DFT results

r2SCAN meta-GGA predicts that Li6Ce2UN6 (P-31m) has a magnetization M of 0.00 μB/atom.
r2SCAN meta-GGA gives BaPdSi (P213) a shear elastic modulus of 26.5 GPa, a Young's modulus of 70.4 GPa, a Poisson ratio of 0.33, a mass density of 6.00 g/cc, a bulk modulus of 67.7 GPa and a universal anisotropy index A^U of 0.12.
r2SCAN+U predicts that CuSbTeO6 (P-31c) has a number of electrons in occupied 5s states per Te atom of 0.8, a band center ε_5s − E_F of occupied Te states of -11.91 eV, a number of electrons in occupied 5p states per Te atom of 1.3, a band center ε_5p − E_F of occupied Te states of -7.58 eV, a number of electrons in occupied 2p states per O atom of 4.9 and a band center ε_2p − E_F of occupied O states of -4.79 eV.
r2SCAN meta-GGA predicts that Sc8PdCu2 (C2/m) has an average Sc Bader charge of 1.17 e, an average Pd Bader charge of -3.39 e and an average Cu Bader charge of -3.00 e.
r2SCAN meta-GGA gives Y2MnPt3Ga4 (P-4m2) a formation enthalpy of -0.93 eV/atom.
r2SCAN meta-GGA gives CaLa4Y15 (P4/mmm) an average volume per atom of 35.0 Å³/atom.
r2SCAN meta-GGA predicts that AgIn3 (P4/mmm) has a width of the hyperbolic region of 0.00 eV and a mean imaginary part of the interband dielectric function from 800 to 2500 nm of 67.
r2SCAN meta-GGA predicts that MgCo3Ru3P4 (P-6m2) has a stiffness coefficient c11 of 355 GPa, a stiffness coefficient c12 of 143 GPa, a stiffness coefficient c13 of 167 GPa, a stiffness coefficient c33 of 236 GPa and a stiffness coefficient c44 of 102 GPa.
r2SCAN meta-GGA gives Ba6PtAu2Zn (R3) a Ba 5d partial density of states at the Fermi level per eV per Ba atom of 0.66, a Pt 5d partial density of states at the Fermi level per eV per Pt atom of 0.051, an Au 5d partial density of states at the Fermi level per eV per Au atom of 0.019 and a Zn 3d partial density of states at the Fermi level per eV per Zn atom of 0.002.
r2SCAN+U predicts that V2O(PO4) (I41/amd) has a plasma frequency ω_p of 0.53 eV, a root-mean-square Fermi velocity of 1.82 ×10⁵ m/s, a ρ_0λ product of 344 ×10⁻¹⁶ Ω m², a ħω_p,min of 0.35 eV, a maximum Drude plasma frequency of 0.60 eV and a best-axis ρλ of 291 ×10⁻¹⁶ Ω m².
Measurements on Se0.5Te0.5 (alloy, P3121) find an optical gap of 0.75 eV (approximate, nominal composition, optical absorption). r2SCAN+rVV10 gives TeSe (Cmcm) a calculated band gap of 0.00 eV.
r2SCAN meta-GGA gives K4BiSc3O8 (R-3m) an E_g (r2SCAN, no SOC) of 2.83 eV.
HSE06 hybrid DFT gives C13H11NO3S (P-1) a calculated min. direct gap of 2.83 eV and a calculated E_g^SOC of 2.77 eV.
r2SCAN meta-GGA gives Ba2Sn (Pnma) an electron m* (∥ b) of 0.16 m_0, an electron effective mass along a of 0.43 m_0 and a c-axis electron effective mass of 0.67 m_0.
HSE06 hybrid DFT gives CaAgP (P21/m) a calculated band gap of 0.58 eV.
r2SCAN meta-GGA predicts that Ta5Nb4Rh (P4/mmm) has a formation enthalpy of -0.11 eV/atom.
r2SCAN+rVV10 predicts that LaIn2Bi3 (Cmmm) has a width of the hyperbolic region of 0.00 eV and a mean imaginary part of the interband dielectric function from 800 to 2500 nm of 72.
r2SCAN meta-GGA gives Y2Mn2B2C (C2/m) an absorption cross section per unit volume of a small sphere in water from 400 to 700 nm of 14 μm²/μm³ and an absorption cross section per unit volume of a small sphere in water from 700 to 1350 nm of 5.7 μm²/μm³.
r2SCAN+rVV10 predicts that Cs2ZrBr2F4 (I4/mmm) has an electron mass m* in the basal (ab) plane of 16 m_0 and a c-axis electron effective mass of 5.6 m_0.
r2SCAN meta-GGA gives K4Li2TiGe4O13 (P4nc) a shear elastic modulus of 31.2 GPa, a Young's modulus of 77.7 GPa, a Poisson ratio of 0.24, a mass density of 3.43 g/cc, a bulk modulus of 50.5 GPa and a universal anisotropy index A^U of 0.07.
r2SCAN meta-GGA gives YScCu10 (Pmmm) an absorption cross section per unit volume of a small sphere in water from 400 to 700 nm of 24 μm²/μm³ and an absorption cross section per unit volume of a small sphere in water from 700 to 1350 nm of 3.7 μm²/μm³.
r2SCAN meta-GGA gives TiW2Mn (F-43m) an absorption cross section per unit volume of a small sphere in water from 400 to 700 nm of 12 μm²/μm³ and an absorption cross section per unit volume of a small sphere in water from 700 to 1350 nm of 3.2 μm²/μm³.
r2SCAN+rVV10 gives GaNpBr4 (Imma) an average volume per atom of 36.8 Å³/atom.
r2SCAN meta-GGA gives L21 Fe2VAl a VB1–VB2 splitting of 0.00 eV.